bare InP(110) slab, recoil ejection of P from the surface, kick along the outward normal to the P atom, which has 3 P-In bonds to the surface and lies 0.01 Å below the highest atom, 1.47 nm² cell at 0 K, one trajectory after a recoil of 6.791 eV
functional: r2SCAN molecular dynamics
instantaneous restoring force experienced by P at time 100.95 fs: 0.29 eV/Å